Simulation summary

wurtzite AlN (P63mc)
functional: DFT (r2SCAN)
electron effective mass: 0.32 electron masses